First-principles data

PBEsol on HSE06 geometries predicts that a tin–oxygen divacancy in rutile tin dioxide [P4_2/mnm] (charge -1, spin 1/2, about C1 symmetry, nucleus: Sn with 6 O at 1.97 to 2.10 Å, 5.04 Å from the atom with the most spin) (remark: the isotropic part lacks core polarization) has an isotropic ¹¹⁹Sn hyperfine coupling constant A_iso of 56.2 MHz and an anisotropic part (A∥ − a)/2 of the ¹¹⁹Sn hyperfine interaction of -0.72 MHz. r2SCAN+rVV10//rev-vdW-DF2 predicts that the elementary step Al(CH3)Cl* + * → AlCl* + CH3* on Ru(0001) (remark: the same calculation in rev-vdW-DF2 missed its lab check; no saddle was found on the path) has a peak energy of the proposed reaction pathway with respect to the adsorbed reactant of 0.18 eV.